Calculations on the Fe(Ga)–As(N) complex in GaN (charge -1, spin 2, about C1 symmetry, nucleus: Ga with 4 N at 1.91 to 1.96 Å, 3.15 Å from the atom with the most spin, mean of 2 alike) with DD-PBE0 on HSE06 geometries yield a ⁶⁹Ga quadrupole coupling constant of -13.1 MHz and a Voronoi atomic spin population ρ of 0.008 electrons.